DFT results

compound & symmetry & case & functional & remark & result \\
\hline
BN & P63mc & wurtzite structure, in tension along [10-10], other stresses relaxed & r2SCAN & - & stiffness of the softest long-wavelength acoustic wave (at 10% tensile strain) 181.2 GPa \\
RuSi & #221 & one-dimensional strain normal to (100), laterally clamped & r2SCAN & run without spin, though a magnetic state lies lower at the highest stress & stiffness of the softest long-wavelength acoustic wave (at 6% tensile strain) 42.3 GPa; stiffness of the softest long-wavelength acoustic wave (at 9% tensile strain) 22.8 GPa \\